Calculated properties

- bixbyite In2O3, carbon incorporated on the oxygen sublattice, spin-polarized, total moment 1 μB at charge state +3 and 0 μB at charge state +2: DD-r²SCAN (remark: it has rearranged away from the named sites; a lower state was found; one charge is never the lowest (negative U); such values missed their lab check) vertical photoionization energy for electron emission from charge state +2 2.50 eV
- rutile GeO2 in P42/mnm, Tc on Ge's site, net spin 3 μB at charge 0 and 2 μB at charge -1: HSE (remark: such energies were too low in their lab check) vertical photoionization energy for electron emission from charge state -1 0.93 eV, vertical emission energy for radiative hole capture at charge state -1 2.84 eV
- wurtzite BeO in No. 186, boron incorporated on the beryllium sublattice, N↑ − N↓ equivalent to 1 μB at q = -2 and 0 μB at q = -3, higher-lying local minimum at q = -2: r²SCAN (remark: one charge is never the lowest (negative U); such energies were too low in their lab check) vertical photoionization energy for electron emission from charge state -3 3.76 eV, vertical emission energy for radiative hole capture at charge state -3 4.79 eV
- HfZrO4 in Pc, Al on Zr's site, net spin 2 μB at charge +1 and 1 μB at charge 0: HSE (remark: the same atoms are lower as another defect; the host also self-traps holes; such energies were too low in their lab check) vertical optical ionization energy, hole to the valence band, initial charge state +1 1.85 eV
- anatase TiO2, cobalt incorporated on the titanium sublattice, spin-polarized, total moment 2 μB at charge state +1 and 1 μB at charge state 0: r²SCAN (remark: the same atoms are lower as another defect; the host also self-traps holes; such energies were too low in their lab check) vertical optical ionization energy, hole to the valence band, initial charge state +1 1.29 eV
- monoclinic HfO2 in P21/c, Ti on Hf's site next to interstitial N, net spin 0 μB at charge -1 and 1 μB at charge -2, in a metastable form at charge -2: r²SCAN (remark: one charge is never the lowest (negative U); such energies were too low in their lab check) vertical photoionization energy for electron emission from charge state -2 1.86 eV
- alpha-Al2O3 in No. 167, fluorine incorporated on the oxygen sublattice, spin-polarized, total moment 0 μB at charge state +1 and 1 μB at charge state 0: HISS (remark: one charge is never the lowest (negative U); such values missed their lab check) vertical photoionization energy for electron emission from charge state 0 3.40 eV, vertical emission energy for radiative hole capture at charge state 0 6.04 eV